Simulation summary

crystal; symmetry; system; theory; result
TiRuCoGe; F-43m; -; r²SCAN; "density of states within about 0.4 eV of the Fermi level 0.382 states/eV per atom; spin polarisation near the Fermi level 93.89 %; largest spin moment on one atom 1.141 μB"
Sr3Pd4Bi2Sb2; P-3m1; Sn substituting for Sb, 25% Sn; r2SCAN+D3(BJ)-ATM; density of states within about 0.4 eV of the Fermi level 0.409 states/eV per atom